rev-vdW-DF2 gives the dissociation step *Ru(CH2CHCHCH2)(CO)3 → *Ru(CH2CHCHCH2)(CO)2 + *CO on H/Ru(0001) with 10.1 H atoms per nm² already on the surface (1.59 nm² of surface per periodic cell) (remark: the search may have missed a lower arrangement of the layer) a Ru–O distance in the transition state, breaking bond of 3.14 Å, a transition-state imaginary-mode wavenumber with immobile slab atoms, sign dropped of 42 cm-1, a net Bader charge of the adsorbate at the transition state of -0.93 e and a ΔZPE‡ (forward) of -0.03 eV.